## SrSnNb2O6 [R3m], at 4 GPa
r2SCAN results
density ρ: 5.859 g cm⁻³
average nearest-neighbor distance ⟨dNN⟩: 2.104 Å
mean bond length between the Nb site and its 6 nearest neighbours: 2.001 Å